First-principles data

Si•(O₂Si) dangling bond near the Si(110)/SiO2 boundary, 1.4 Å into the amorphous SiO2 from interface 1, total charge 0, reaction: Si-F + H2O → Si-OH + HF by r2SCAN+rVV10 (remark: one path at one site in one model; a route with other bond changes is lower; the products have a lower arrangement; not checked against measurements) → reverse barrier 0.72 eV
a-Si2N2O with coverages of 1.7 nm⁻² for NH2, 3.4 nm⁻² for OH and 3.4 nm⁻² for NH, etch step (*NH)(*O)Si(OH)2 + H2O(g) + H2O(g) → (*NH)Si(OH)3 + *OH + H2O(g) (H2O breaking the Si-O back bond, with a second H2O as the proton's relay; once the site has reacted with 1 H2O), at the Si that starts bonded to O at 1.62, O at 1.63, O at 1.66 and N at 1.71 Å, whose 1.66 Å bond breaks, 1.18 nm² cell by r2SCAN+rVV10 (remark: this method missed its lab check on barriers; a higher saddle may lie on the way; its edge-sharing tetrahedra may be unusually reactive; one patch of a glass that a learned potential made; one site of one small amorphous model; the saddle covers only a later part of the step; the saddle covers only part of the step; the surface is metastable, as it has a lower form) → reverse barrier (from the adsorbed products) 1.08 eV
unpassivated clean InP(110) surface, reaction CBr4(g) → CBr3* + Br* (dissociative adsorption; CBr3 goes to the P atom and Br to the In atom) at two top atoms that face each other across a trough (bare In and bare P), 1.47 nm² cell by rev-vdW-DF2//r2SCAN+rVV10 (remark: r2SCAN+rVV10 missed its lab check on barriers; its electronic state is in doubt; other bonds change too) → reverse barrier 1.70 eV
m-ZrO2(-111) surface, adsorbate-free, reaction Ti(OiPr)4 → Ti(OiPr)3* + OiPr* (dissociative adsorption), 1.33 nm² cell by HSE06-D3(BJ)//r2SCAN+rVV10 (remark: r2SCAN+rVV10 missed its lab check on barriers; a higher saddle may lie on the way; the saddle covers only a later part of the step; the saddle covers only part of the step) → reverse barrier 0.47 eV